| formula | system | functional | remark | length of the O–Si bond [Å] | surface–adsorbate O–Hf bond length [Å] |
|---|---|---|---|---|---|
| hydroxylated α-cristobalite SiO₂(101) (single silanols, 4.9 OH/nm²) | surface O atom (bonded to Si, and to Hf of the adsorbate; 0.3 Å below the adsorbate-free surface's top heavy atom) beside the adsorbed product of the step O-HfCl2(OH)* + H2O → O-HfCl(OH)2* + HCl (earlier: HfCl4 binds at O-H and loses Cl as HCl, then H2O replaces the grafted group's Cl with OH, releasing HCl), coverage 0.61 × 10¹⁴ cm⁻² | r2SCAN+rVV10 | the product may have lower forms | 1.61 | 1.93 |